Computed values

| crystal | symmetry | case | theory | remark | result |
|---|---|---|---|---|---|
| (110) tetragonal Cu4As surface | #87 | 12.3 Å thin film | r2SCAN+D3(BJ) | doubtful: it includes the strain energy of another functional's geometry | surface energy 1.9 J/m² |
| trigonal V3SnSe8 | #164 | - | BEEF-vdW | doubtful: the cell and its end members may not have kept one structure | energy of mixing from SnSe2 and VSe2 in the P-3m1 structure 78.72 meV/atom |
| CaC2-III | C2/m | B substituting for C (5-fold site), 1 in 16 | r2SCAN+D4 | - | substitution energy 2.6 eV |
| (110) monoclinic NiAu2Sn4 surface | #12 | 7.7 Å thin film | GGA-PBEsol | - | surface energy 0.8 J/m² |
| γ′-TaCo3 | - | sodium on the tantalum site, 1-in-8 replacement | HSE | - | density of states within about 0.4 eV of the Fermi level 0.306 states/eV per atom |
| rhombohedral Sc3CrS6 | #148 | - | r2SCAN+rVV10 | - | largest spin moment on one atom 2.810 μB |
| trigonal Pt2PdSe6 | #162 | isolated sheet, 1 ML | GGA-PBEsol | doubtful: it includes the strain energy of another functional's geometry | formation energy -0.3 eV per atom |
| tetragonal Ca2Pt3CuAl4 | #115 | neutral calcium vacancy, supercell size: 30 atoms, reference: pure elements | HSE | doubtful: it includes the strain energy of another functional's geometry | formation energy 3.2 eV |
| La2Ni4AlP3 | P-4m2 | Ga substituting for Al, 1 in 4 | GGA-PBEsol | - | substitution energy 0.0 eV |
| cubic Ti2PdZn | #216 | gallium on the zinc site, 1-in-8 replacement | PET-OMat-S (machine-learned potential) | - | substitution energy -0.5 eV |
| kotulskite (PdTe) | #194 | (11-20) surface plane, 6.2 Å thin film | DFT-LDA | doubtful: it includes the strain energy of another functional's geometry | surface energy 0.7 J/m² |
| trigonal Ni7Au2 | #162 | neutral nickel-on-gold antisite, in the gold-rich limit, using a cell of 27 atoms | DFT-LDA | doubtful: it includes the strain energy of another functional's geometry | formation energy -0.2 eV |
| (0001) hexagonal Mg4Zn3 surface | #176 | 9.2 Å thin film | optPBE-vdW | - | density of states within about 0.2 eV of the Fermi level 0.360 states/eV per atom |
| (010) orthorhombic Ti5In surface | #38 | 7.3 Å thin film | DFT-LDA | - | density of states within about 0.2 eV of the Fermi level 1.581 states/eV per atom |
| monoclinic Ta2W2C3Si | #12 | - | GGA-PBEsol | - | bulk modulus 206 GPa |
| Ti2RuPt5 | Pbam | neutral Ti-on-Pt antisite (site 3 of 3), 32-atom cell, from the pure elements | GGA-PBEsol | - | formation energy -0.3 eV |